{"formula": "CaPtSi", "sg": "P213", "case": "neutral Si vacancy defect, Si-rich limit", "xc": "r²SCAN", "defect formation energy [eV]": 1.99}
{"formula": "CrVO4-type titanium(III) phosphate", "case": "neutral O vacancy defect, Wyckoff position 8f (0, 0.24, 0.05), in the O-rich limit", "xc": "r2SCAN+U", "defect formation energy [eV]": 4.95}